Computed values

| Compound | System | Method | Remark | Result |
|---|---|---|---|---|
| P at the Rh/TaN coincidence phase boundary, (111) plane of Rh against the N-terminated (0001) plane of WC-type TaN | solute coverage 1 atom per 1.00 nm², 16:13 coincidence cell, 13.9° rotation, TaN strained 1.5% and 1.5% | RPBE | the same calculation in r2SCAN missed its lab check; an idealized interface, with no sites tried inside the TaN; the fracture surfaces are metastable | Rice-Wang change in work of separation per solute atom, solute on the TaN fracture surface (negative if embrittling) 0.49 eV |
| N at the coincidence interface of Rh(111) with Ti-terminated TiN(111) | one solute atom per 1.00 nm², matched at 16:13 surface cells, rotated by 13.9°, TiN strained by -0.4% and -0.4% | r²SCAN | this method missed its lab check; an idealized interface, with no sites tried inside the TiN; the conductor would break within itself first | Rice-Wang change in work of separation per solute atom, solute on the TiN fracture surface (negative if embrittling) -2.33 eV; segregation-induced change in W_sep per unit area (solute staying on the TiN fracture surface) -0.37 J m-2 |
| C1 (CaF2-type) NiSi2 with As substituted on Si sites at the Σ11 (113)[1-10] symmetric tilt grain boundary | one impurity atom per 0.72 nm² | r²SCAN | not checked against measurements | Rice-Wang ΔW_sep per solute, no solute migration to a better surface site after cleavage (< 0 embrittling) -0.95 eV; change in work of separation per area, solute retained at the site exposed by cleavage -0.21 J m-2; free-surface segregation energy ΔE_seg^FS in NiSi2, relative to the solute on a substitutional bulk site, with the solute where cleavage leaves it (negative = segregation favored) -1.53 eV |
| Al at the Σ3 (112)[1-10] symmetric tilt grain boundary in fcc Rh | one solute atom per 0.71 nm² | PBEsol | only its sign in r2SCAN was checked against measurements | Δ(2γ_int) per solute atom in the Rice-Wang model, solute at its most stable site on either fracture surface (negative = embrittling) -0.32 eV |
| Mg at the coincidence interface of Cu(111) with Ti-terminated TiN(111) | one solute atom per 0.66 nm², matched at 4:3 surface cells, rotated by 30°, TiN strained by -2.4% and -2.4% | RPBE | the same calculation in r2SCAN missed its lab check; an idealized interface, with no sites tried inside the TiN; the conductor would break within itself first | ΔW_sep per solute atom (Rice-Wang), solute on the Cu fracture surface, negative for embrittlement -0.30 eV |
| Hf at the coincidence interface of Cu(111) with bcc Ta(110) | one solute atom per 0.78 nm², matched at 14:10 surface cells, rotated by 10.2°, Ta strained by 3.1% and -2.7% | PBEsol | the same calculation in r2SCAN missed its lab check; an idealized interface, with no sites tried inside the Ta; the conductor would break within itself first | ΔW_sep per solute atom (Rice-Wang), solute on the Cu fracture surface, negative for embrittlement 0.20 eV |
| Cl segregant at the N-terminated Ir(111)/TiN(111) coincidence interface | solute coverage 1 atom per 1.02 nm², 16:13 coincidence cell, 13.9° rotation, TiN strained 0.8% and 0.8% | RPBE | the same calculation in r2SCAN missed its lab check; an idealized interface, with no sites tried inside the TiN | ΔW_sep per solute atom (Rice-Wang), solute on the Ir fracture surface, negative for embrittlement -2.46 eV |
| Ti at the Σ13 (431)[-111] symmetric tilt grain boundary in fcc Cu | one solute atom per 0.98 nm² | r²SCAN | only its sign was checked against measurements | Rice-Wang ΔW_sep per solute, no solute migration to a better surface site after cleavage (< 0 embrittling) 0.73 eV; change in work of separation per area, solute retained at the site exposed by cleavage 0.12 J m-2 |
| Al substituted for Mo at the (211) twin boundary of C11b-type MoSi2 | one impurity atom per 0.85 nm² | PBEsol | not checked against measurements | Δ(2γ_int) per solute atom in the Rice-Wang model, solute at its most stable site on either fracture surface (negative = embrittling) -1.82 eV |
| Ru-substituting Mo at the [001] symmetric tilt Σ5 (310) grain boundary in CsCl-type RuAl | one impurity atom per 0.84 nm² | r²SCAN | not checked against measurements | Δ(2γ_int) per solute atom in the Rice-Wang model, solute at its most stable site on either fracture surface (negative = embrittling) -0.26 eV; change in work of separation per area, solute in the most favourable surface site on either side of the fracture -0.05 J m-2; surface segregation energy from a substitutional site in bulk RuAl, solute at its most stable site on either fracture surface (negative if bound) -1.43 eV |
| Sn at the Σ9 (114)[1-10] symmetric tilt grain boundary in bcc Mo | one solute atom per 0.84 nm² | PBEsol | only its sign in r2SCAN was checked against measurements | Δ(2γ_int) per solute atom in the Rice-Wang model, solute at its most stable site on either fracture surface (negative = embrittling) -1.64 eV |
| substitutional Co on Si sites at the (011) twin boundary of C54-TiSi2 | one impurity atom per 1.13 nm², a being the shortest cell edge and c the longest | PBEsol | not checked against measurements | Δ(2γ_int) per solute atom in the Rice-Wang model, solute at its most stable site on either fracture surface (negative = embrittling) -1.29 eV |